We ran r²SCAN on Sc2CS (P63/mmc) and found that its net magnetic moment is 0.00 μB per atom.

We ran r2SCAN+U on BaCu2O2 (I41/amd) (temperature: 300) and found that its lattice thermal conductivity in its best direction at 300 K by the Boltzmann equation in r2SCAN+U is 3.22 W/(m K), its mean lattice thermal conductivity with one isotope of each element at 300 K by the Boltzmann equation in r2SCAN+U is 2.99 W/(m K), its share of the heat-carrying phonons' scattering that is by four-phonon collisions at 300 K by the Boltzmann equation in r2SCAN+U is 14.4 %, its free path beyond which half of the heat is carried at 300 K by the Boltzmann equation in r2SCAN+U is 12.3 nm, its lattice thermal conductivity along a at 300 K by the Boltzmann equation in r2SCAN+U is 3.22 W/(m K) and its lattice thermal conductivity along b at 300 K by the Boltzmann equation in r2SCAN+U is 3.22 W/(m K).

When InGaAl8Bi2Sb8 (P3m1) is calculated with r2SCANh, the volume is 30.3 Å³ per atom.

When N2O5Zr4 (Fmm2) is calculated with r²SCAN, the formation energy is -3.09 eV per atom.

We ran PBEsol on ZrN (P63/mmc) (wavelength: 800, thickness: 10) and found that its least plasma energy over polarisations is 3.59 eV, its ratio of the second-greatest to the greatest of the three principal plasma energies is 0.48, its reflectance at 800 nm is 53 %, its plasmonic quality −ε1/ε2 at 800 nm is 0.00, its lightness L* is 65 and its redness a* is 2.

We ran r²SCAN on Hf2TiIr3BiSb2 (I-4m2) and found that its density is 12.76 g/cm³, its energy above competing phases is 28 meV/atom and its cohesive energy is 6.01 eV/atom.

When LiMnF3 (R3c) is calculated with r2SCAN+U, the volume is 11.0 Å³ per atom.

When Se3Zr (P21/m) is calculated with r2SCAN+rVV10, the density is 5.66 g/cm³, the energy above competing phases is -62 meV/atom and the cohesive energy is 4.76 eV/atom.

We ran r²SCAN on PdPt3Se4 (P42/m) (temperature: 300) and found that its lattice thermal conductivity in its best direction at 300 K by the Boltzmann equation in r2SCAN is 14.54 W/(m K), its mean lattice thermal conductivity with one isotope of each element at 300 K by the Boltzmann equation in r2SCAN is 13.90 W/(m K), its share of the heat-carrying phonons' scattering that is by four-phonon collisions in r2SCAN at 300 K is 11 %, its free path beyond which half of the heat is carried at 300 K by the Boltzmann equation in r2SCAN is 179.8 nm, its lattice thermal conductivity along a at 300 K by the Boltzmann equation in r2SCAN is 14.54 W/(m K) and its lattice thermal conductivity along b at 300 K by the Boltzmann equation in r2SCAN is 14.54 W/(m K).

When Cs3Pt (Pnma) is calculated with r²SCAN, the volume is 52.4 Å³ per atom.

We ran HSE06+D3 on Ge4MgS2 (P-3m1) and found that its formation energy is -0.56 eV per atom.

When Ga2GeN4Zn (Pmn21) (temperature: 300) is calculated with r²SCAN, the lattice thermal conductivity along c at 300 K by the Boltzmann equation in r2SCAN is 96.86 W/(m K).

We ran HSE06+D3 on GaAlTe2 (R3m) and found that its calculated least direct gap is 1.85 eV, its density is 5.05 g/cm³ and its energy above competing phases is 5 meV/atom.

We ran r²SCAN on GaGe6Ni11O24 (P-3m1) and found that its density is 6.07 g/cm³, its energy above competing phases is 39 meV/atom, its cohesive energy is 4.96 eV/atom and its states at Fermi level is 0.14 per eV per atom.

Experiment gives O4PSc (I41/amd) a density of 3.71 g/cm³ (pretulite, calculated from X-ray cell). We ran r2SCAN+rVV10 on zircon-type O4PSc and found that its density is 3.72 g/cm³, its energy above competing phases is -175 meV/atom and its cohesive energy is 6.42 eV/atom.

We ran r2SCAN+rVV10 on Al4As5In (C2221) and found that its density is 4.19 g/cm³, its energy above competing phases is 4 meV/atom and its cohesive energy is 3.85 eV/atom.

When Y3Zr9Pt9Au3Sb14As2 (R3) is calculated with r²SCAN, the energy above competing phases is 116 meV/atom.

When MoRe3Si4 (R3) is calculated with r²SCAN, the bulk modulus is 258 GPa.

When Y2Sc3Se5 (R-3m) is calculated with r²SCAN, the volume is 21.8 Å³ per atom.

When OsS6V2 (P63/mcm) is calculated with r2SCAN+rVV10, the bulk modulus is 52 GPa.

When LaAuAl3 (I4mm) (element: Au) is calculated with r2SCAN, harmonic, the root-mean-square displacement of Au along one axis at 298 K by r2SCAN is 0.082 Å.

When Al4N8Si3 (P3m1) is calculated with r²SCAN, the static dielectric constant is 8.4.

When O8Sn3Ti (Immm) is calculated with HSE06 (remark: without LO-TO splitting), the highest zone-center phonon frequency is 786 cm⁻¹.

We ran r²SCAN on tetragonal perovskite O3PbTi (100) and found that its surface energy is 0.82 J/m².